Relaxed structures from a DFT study of these cases:
- H2 adsorbed on amorphous Ta2O5 with 4.7 OH per nm², carrying the product of O-H* + Ru(cymene)(chd) → O-Ru(cymene)(chd·H)*
- the reaction Ru(cymene)(chd·H)* + H2 → RuH(cymene)* + chd·H2 on amorphous Ta2O5 with 4.7 OH per nm², carrying the product of O-H* + Ru(cymene)(chd) → O-Ru(cymene)(chd·H)*
- the reaction Ru(cymene)(chd·H)* + H2 → RuH(cymene)(chd·H)* + H* (with that H on an atom that held the fragment) on amorphous Ta2O5 with 4.7 OH per nm², carrying the product of O-H* + Ru(cymene)(chd) → O-Ru(cymene)(chd·H)*
- the reaction Ru(cymene)(chd·H)* + H2 → Ru(chd·H)(H2)* + cymene (with the co-reactant's H-H bond parted) on amorphous Ta2O5 with 4.7 OH per nm², carrying the product of O-H* + Ru(cymene)(chd) → O-Ru(cymene)(chd·H)*

They can include metastable forms and reference structures, such as a clean host or a free molecule. Learned potentials proposed many of the starting structures, and made any amorphous part.

A slab (C16H34O66RuTa24), relaxed in r2SCAN+rVV10 with the first 49 atoms held:
141
Lattice="11.1278 0 0 -0.443 11.4116 0 0 0 30" pbc="T T F"
H 3.724 9.519 6
H 2.882 7.387 6.176
O 2.842 9.295 6.318
O 2.924 6.495 6.567
H 0.595 9.244 6.573
H 1.854 0.684 7.546
O 0.745 9.534 7.479
H 6.773 5.905 7.679
O 9.882 7.999 7.74
O 7.698 6.181 7.752
O 4.599 10.292 7.785
O 2.536 0.328 8.125
O 4.84 5.154 8.054
Ta 2.679 9.712 8.248
Ta 3.183 6.081 8.387
O 7.596 0.341 8.471
O 9.711 10.951 8.577
H 5.228 4.592 8.747
O 1.61 5.16 8.701
O 10.525 2.332 8.774
O 10.202 5.142 8.752
Ta 9.133 6.652 8.841
O 3.209 7.957 8.753
Ta 5.841 0.005 9.033
O 1.934 2.64 8.963
Ta 10.502 9.309 9.037
O 4.866 1.625 9.154
Ta 9.224 1.087 9.33
Ta 0.372 3.85 9.551
O 7.918 2.576 9.663
O 1.227 9.526 9.707
Ta 3.028 1.444 9.814
O 8.508 8.423 9.819
O 3.427 10.754 9.916
O -0.254 7.551 10.128
O 3.652 5.792 10.381
O 8.093 5.994 10.474
O 5.946 4.169 10.618
O 5.814 10.594 10.649
Ta 7.89 4.029 10.814
O 9.86 3.814 10.904
O 9.649 0.663 11.041
O 5.704 8.032 10.97
O 10.435 9.963 11.014
O 1.763 1.004 11.234
O 3.557 2.826 11.165
O 1.224 3.877 11.188
Ta 7.494 7.897 11.373
O 2.809 8.551 11.393
Ta 4.36 9.507 11.536
Ta 4.298 4.61 11.567
Ta 0.8 8.371 11.588
Ta -0.209 11.371 12.224
O 7.626 9.406 12.488
O 3.783 11.154 12.512
O -0.029 2.012 12.568
O 8.008 3.531 12.595
O 1.266 6.843 12.555
O 10.088 8.061 12.625
Ta 1.951 2.719 12.716
O 0.99 9.949 12.744
O 5.365 5.518 12.876
Ta 10.037 3.574 12.965
O 2.922 4.612 13.014
O 7.672 6.808 13.012
O 9.978 5.402 13.067
O 4.839 8.921 13.27
O 3.583 2.261 13.674
O 9.702 11.013 13.661
O 1.643 0.854 13.787
O 0.783 3.892 13.843
Ta 3.493 0.349 14.068
Ta 9.6 7.064 14.07
O 7.383 0.281 14.156
Ta 8.12 10.195 14.167
Ta 1.694 5.783 14.264
Ta 6.506 5.859 14.309
O 3.042 7.167 14.594
O 9.398 3.076 14.751
O 0.103 6.81 14.907
Ta 4.188 8.549 15.034
O 8.682 8.524 14.999
O 3.03 10.046 15.034
O 6.319 4.15 15.171
O 8.334 5.633 15.184
O 5.646 7.064 15.333
O 6.142 9.649 15.339
O 4.928 0.788 15.35
H 1.917 2.337 15.798
Ta 8.052 3.713 15.863
Ta 6.646 0.387 15.961
O 1.874 5.22 15.979
H 6.461 9.117 16.08
O 8.211 10.971 16.147
H 4.203 3.223 16.182
H 10.881 1.655 16.549
O 7.345 2.058 16.505
C 2.254 2.501 16.815
H 1.913 7.401 16.798
H 10.524 6.112 16.858
H 8.456 10.383 16.867
C 3.561 3.045 17.037
O 4.353 8.648 17.025
H -0.212 8.441 17.27
H 4.653 7.832 17.437
C 0.021 1.615 17.605
H 5.917 3.791 17.629
O 8.574 4.224 17.609
O 5.73 10.993 17.624
H 9.039 5.062 17.733
H 5.201 10.17 17.665
C 1.685 7.593 17.845
H 0.066 0.56 17.894
C 1.345 2.262 17.852
Ru 1.986 4.449 17.913
C 10.595 6.403 17.907
C 0.181 7.745 18.016
H 2.185 8.53 18.096
H 10.356 2.087 18.188
C 4.001 3.367 18.326
H 9.573 6.551 18.296
H 5.176 5.925 18.525
C 5.423 3.778 18.6
C 0.163 5.334 18.726
C 2.236 6.502 18.743
H -0.02 8.164 19.008
H 5.989 1.72 19.054
C 1.739 2.726 19.145
H 10.644 4.578 19.166
C 5.565 5.169 19.209
H 3.199 6.696 19.204
C 3.038 3.267 19.372
H 6.619 5.378 19.4
C 6.104 2.72 19.472
H 7.17 2.941 19.546
C 1.324 5.695 19.47
H 1.035 2.665 19.969
H 5.026 5.256 20.156
H 3.302 3.595 20.372
H 1.554 5.28 20.446
H 5.68 2.722 20.48

A slab (C16H36O66RuTa24), relaxed in r2SCAN+rVV10 with the first 49 atoms held:
143
Lattice="11.1278 0 0 -0.443 11.4116 0 0 0 30" pbc="T T F"
H 3.724 9.519 6
H 2.882 7.387 6.176
O 2.842 9.295 6.318
O 2.924 6.495 6.567
H 0.595 9.244 6.573
H 1.854 0.684 7.546
O 0.745 9.534 7.479
H 6.773 5.905 7.679
O 9.882 7.999 7.74
O 7.698 6.181 7.752
O 4.599 10.292 7.785
O 2.536 0.328 8.125
O 4.84 5.154 8.054
Ta 2.679 9.712 8.248
Ta 3.183 6.081 8.387
O 7.596 0.341 8.471
O 9.711 10.951 8.577
H 5.228 4.592 8.747
O 1.61 5.16 8.701
O 10.525 2.332 8.774
O 10.202 5.142 8.752
Ta 9.133 6.652 8.841
O 3.209 7.957 8.753
Ta 5.841 0.005 9.033
O 1.934 2.64 8.963
Ta 10.502 9.309 9.037
O 4.866 1.625 9.154
Ta 9.224 1.087 9.33
Ta 0.372 3.85 9.551
O 7.918 2.576 9.663
O 1.227 9.526 9.707
Ta 3.028 1.444 9.814
O 8.508 8.423 9.819
O 3.427 10.754 9.916
O -0.254 7.551 10.128
O 3.652 5.792 10.381
O 8.093 5.994 10.474
O 5.946 4.169 10.618
O 5.814 10.594 10.649
Ta 7.89 4.029 10.814
O 9.86 3.814 10.904
O 9.649 0.663 11.041
O 5.704 8.032 10.97
O 10.435 9.963 11.014
O 1.763 1.004 11.234
O 3.557 2.826 11.165
O 1.224 3.877 11.188
Ta 7.494 7.897 11.373
O 2.809 8.551 11.393
Ta 4.315 4.605 11.559
Ta 0.792 8.416 11.576
Ta 4.364 9.511 11.553
Ta -0.222 11.386 12.234
O 7.628 9.416 12.474
O 3.783 11.157 12.536
O -0.04 2.01 12.57
O 8.017 3.557 12.599
O 1.253 6.867 12.578
Ta 1.956 2.698 12.718
O 10.135 8.074 12.652
O 0.993 9.97 12.737
O 5.391 5.454 12.897
Ta 10.047 3.589 12.963
O 2.928 4.622 13.001
O 7.69 6.804 12.996
O 10.038 5.421 13.053
O 4.846 8.922 13.271
O 3.593 2.273 13.656
O 9.692 11.012 13.662
O 1.652 0.861 13.779
O 0.797 3.883 13.83
Ta 3.508 0.369 14.098
Ta 1.72 5.778 14.145
Ta 9.624 7.059 14.087
O 7.366 0.286 14.169
Ta 8.097 10.203 14.161
Ta 6.535 5.847 14.325
O 3.047 7.152 14.555
O 9.406 3.107 14.747
O 0.082 6.78 15.031
Ta 4.184 8.536 15.046
O 8.648 8.517 14.952
O 3.043 10.05 15.033
O 8.382 5.658 15.148
O 6.379 4.21 15.299
O 5.67 7.089 15.3
O 4.943 0.821 15.366
O 6.092 9.667 15.379
Ta 8.139 3.754 15.937
O 1.877 5.248 15.914
Ta 6.657 0.424 15.99
H 2.98 2.679 16.095
H 6.438 9.145 16.116
O 8.19 10.947 16.142
H 0.661 1.829 16.214
O 7.406 2.081 16.518
H 1.267 8.456 16.582
H 9.559 7.906 16.883
H 8.464 10.391 16.878
O 4.232 8.534 17.027
C 1.205 2.045 17.131
C 2.515 2.505 17.061
H 5.033 3.009 17.131
H 4.035 5.252 17.222
H 10.641 10.045 17.166
Ru 0.853 5.984 17.417
H 4.567 7.727 17.434
H 9.875 1.179 17.466
O 8.835 4.323 17.581
C 1.174 8.759 17.64
H 9.692 4.786 17.71
H 5.184 10.237 17.738
O 5.731 11.035 17.65
H 1.921 9.55 17.755
H 5.67 5.264 17.929
C 9.862 8.148 17.901
C -0.235 9.277 17.904
C 4.648 4.888 18.049
C 4.65 3.353 18.096
C 3.242 2.81 18.213
H 0.404 4.728 18.206
H 1.855 5.256 18.326
C 0.571 1.877 18.363
H 8.941 8.48 18.403
C 10.279 1.401 18.453
C 10.366 6.921 18.628
C 1.511 7.608 18.557
H 9.635 2.153 18.915
H 2.528 7.548 18.93
H -0.238 9.761 18.886
H 6.606 3.195 19.009
H 4.247 5.294 18.984
H 10.2 0.496 19.063
H 9.597 6.283 19.053
H 5.594 1.765 19.248
C 5.585 2.855 19.196
C 0.481 6.949 19.286
C 2.606 2.637 19.444
C 1.297 2.181 19.516
H 5.29 3.245 20.174
H 0.698 6.347 20.158
H 3.137 2.86 20.362
H 0.826 2.058 20.487
